First-principles data

At the DFT-PBE level, Bi on the Si site (Bi_Si) (next to 1 Mo, 2 Nb, 9 Si and 2 Ti) in TiNb2MoSi8 in C222 (doped with 12.5% bismuth) shows a density of states within about 0.4 eV of the Fermi energy of 0.382 states/eV per atom.
According to r²SCAN+rVV10, a nanosheet of TaSn3Se8 has a density of states within about 0.4 eV of the Fermi energy of 0.250 states/eV per atom.
At the DFT-r2SCAN level, In on the Sn site (In_Sn) in MgSnSb2 in R3m (1 out of 7) (remark: doubtful) shows a density of states within about 0.4 eV of the Fermi energy of 0.199 states/eV per atom.
At the DFT-PBEsol level, Ti3VO8 in Cmmm (remark: doubtful) shows a density of states within about 0.4 eV of the Fermi energy of 0.289 states/eV per atom and a degree of spin polarisation around E_F of 83.69 %.
At the DFT-r2SCAN level, P on the B site (P_B) in YRu3B2 in P6/mmm (doped with 8.33% phosphorus) shows a density of states within about 0.4 eV of the Fermi energy of 0.586 states/eV per atom.
At the DFT-PBE level, Ag substituting for Au in hcp Au in P63/mmc (1 in 36) (remark: doubtful) shows a density of states within about 0.4 eV of the Fermi energy of 0.279 states/eV per atom.
At the revPBE level, CaGa2Sb2 in R-3m shows a density of states within about 0.4 eV of the Fermi energy of 0.081 states/eV per atom.
At the DFT-PBEsol level, the neutral Cu vacancy (V_Cu) in CuAl5 in Cmmm (supercell size: 36 atoms) shows a density of states within about 0.4 eV of the Fermi energy of 0.388 states/eV per atom.
At the DFT-PBE level, the neutral Si vacancy (V_Si) in A15 trimolybdenum silicide in Pm-3n (supercell size: 32 atoms) shows a density of states within about 0.4 eV of the Fermi energy of 0.498 states/eV per atom.
At the DFT-r2SCAN level, Sn on the Al site (Sn_Al) (next to 9 Al and 3 Co) in CoAl (cobalt monoaluminide) in P-3m1 (doped with 16.7% tin) shows a density of states within about 0.4 eV of the Fermi energy of 0.707 states/eV per atom, a degree of spin polarisation around E_F of -58.76 %, a total spin magnetic moment of the cell of 10.42 μB and a max. atomic spin moment m_s of 2.146 μB.
According to DFT-PBEsol, a neutral Ge vacancy in GeSi3C3Sn in P3m1 (32-atom cell) has a density of states within about 0.4 eV of the Fermi energy of 0.106 states/eV per atom.
At the DFT-PBEsol level, Te substituting for S in a sheet of NbS2 (1 in 24) shows a density of states within about 0.4 eV of the Fermi energy of 0.477 states/eV per atom.
According to DFT-PBE, Ge substituting for Si (site 2 of 2) in TaTi3Si4 in Pmmm (1 in 16) has a density of states within about 0.4 eV of the Fermi energy of 0.583 states/eV per atom.
According to DFT (LDA), Zr on the Hf site (Zr_Hf) in HfNbC2 in P4/mmm (1 out of 8) has a density of states within about 0.4 eV of the Fermi energy of 0.288 states/eV per atom.
According to DFT (LDA), InGaAlAsSb2 in C222 has a density of states within about 0.4 eV of the Fermi energy of 0.387 states/eV per atom.
At the DFT-PBE level, the neutral Fe vacancy (V_Fe) in marcasite iron ditelluride (supercell size: 24 atoms) shows a density of states within about 0.4 eV of the Fermi energy of 0.485 states/eV per atom, a degree of spin polarisation around E_F of -4.68 %, a total spin magnetic moment of the cell of 0.622 μB and a max. atomic spin moment m_s of 0.125 μB.